Within DFT (LDA), Hg on the Ga site (site 1 of 2) in α′-Ga2S3 in Cc (1/16 substitution) (remark: doubtful: the moment doesn't fit the electron count, so bands are partly filled on this k-mesh) is found to have a total spin magnetic moment of the cell of 0.840 μB and a largest atomic spin magnetic moment of 0.361 μB.
A neutral O vacancy (site 1 of 2) in Mo2TlO2Cl7 in P-1 (24-atom simulation cell) was studied in DFT-PBEsol (remark: doubtful), where its total spin magnetic moment of the cell equals 6 μB.
Co on the Ge site in chalcopyrite MgGeAs2 (1/10 substitution) was studied in EV93, where its total spin magnetic moment of the cell equals 0.995 μB and its largest atomic spin magnetic moment equals 1.073 μB.
Within r²SCAN+rVV10, Lu on the Mo site in ε-MoO3 (1/8 substitution) is found to have a total spin magnetic moment of the cell of 3 μB and a largest atomic spin magnetic moment of 1.472 μB.
Within DFT (r2SCAN), a neutral Li interstitial in Rb2RhF6 in P-3m1 (27-atom cell) is found to have a total spin magnetic moment of the cell of 2 μB and a largest atomic spin magnetic moment of 0.635 μB.
P on the Se site in Ag3NO3Se in R3c (1/4 substitution) was studied in DFT (r2SCAN), where its total spin magnetic moment of the cell equals 1 μB and its largest atomic spin magnetic moment equals 0.230 μB.
Within DFT-PBEsol, Te on the Br site in Cs2LiIrBr6 (cesium lithium iridium bromide) in P-3m1 (1/18 substitution) is found to have a total spin magnetic moment of the cell of 1 μB and a largest atomic spin magnetic moment of 0.318 μB.
The neutral H interstitial in ZnBi2MnO6 (zinc bismuth manganese oxide) in R3 (30-atom simulation cell) was studied in DFT-PBEsol, where its total spin magnetic moment of the cell equals 9.993 μB and its largest atomic spin magnetic moment equals 3.144 μB.